DFT results

Formula & Case & Method & Remark & Quadrupole coupling C_Q of ⁶⁷Zn [MHz] \\
\hline
low-density non-crystalline InGaZnO$_{4}$ (mass density 5.53 g/cm³) & Zn atom (bonded to 4 O; to 6 O without the defect; 3.52 Å from the defect) at an O vacancy holding one H (charge -1; as H on metal; the missing O was bonded to 2 In and 1 Ga; nearest metals Ga at 2.0 Å, In at 2.6 Å, In at 2.9 Å, Ga at 2.9 Å and Zn at 3.3 Å) & HSE06 on r2SCAN geometries & such values missed their lab check; a learned potential made the glass; metals trap two of the electrons, and in HSE06 such forms are almost never as stable as charge +1 & 29.0 \\